When V_O–H complex near the a-SiO2/a-InGaZnO4 interface (in the amorphous InGaZnO4, 2.2 Å away from interface 1) is calculated with HISS (remark: one site in one model; a lower structure may be missing; the passivant doesn't stay bonded at the defect; includes a wider rearrangement of the stack; its depth differs with its charge; not checked against measurements), the binding energy (positive if bound) relative to a free H atom (charge +2 before and after) is 1.74 eV, the binding energy (positive if bound) relative to a free H atom (Fermi level at the VBM of amorphous InGaZnO4) is 6.24 eV and the binding energy (positive if bound) relative to a free H atom (Fermi level at mid-gap of amorphous InGaZnO4) is 4.47 eV.